{"formula": "Ag", "sg": "Fm-3m", "case": "Be migration by the vacancy mechanism, on Ag's site, paired with a vacancy of Ag", "xc": "r²SCAN", "Bader charge of Be in the lowest-energy configuration [e]": 0.76, "magnetic moment of Be in the lowest-energy state [μB]": 0, "defect relaxation volume in the ground state [Å^3]": -12.8, "shortest Be-Ag distance in the lowest-energy state [Å]": 2.78}
{"formula": "cubic Ir", "sg": "Fm-3m", "case": "(111) cleavage with Be replacing Ir atoms at the fracture plane, 1 Be per 4 primitive in-plane unit cells (planar density 3.91 × 10¹⁴ cm⁻²), electrically neutral cell, fracture plane between layers 2.22 Å apart, Be inside the crystal before fracture", "xc": "r²SCAN", "Bader charge on Be [e]": 1.62, "minimum Be-Ir distance [Å]": 2.678, "expansion perpendicular to the sheet [Å]": -0.05}
{"formula": "Ta", "sg": "Im-3m", "case": "Be migration by the interstitial mechanism", "xc": "r²SCAN", "net Bader charge of the Be atom in the transition state [e]": 0.16, "transition-state beryllium magnetic moment [μB]": 0, "saddle-point relaxation volume [Å^3]": 12.4, "nearest beryllium-tantalum distance at the transition state [Å]": 2.20}
{"formula": "hexagonal VN", "sg": "P-6m2", "case": "Be substituting for N (Be(N))", "xc": "r²SCAN", "remark": "a structure wasn't relaxed in its final electronic state", "Bader charge on Be [e]": 1.02, "Be magnetic moment [μB]": 0, "trace of the relaxation volume tensor [Å^3]": 5.5, "minimum Be-V distance [Å]": 2.12, "minimum Be-N distance [Å]": 2.63}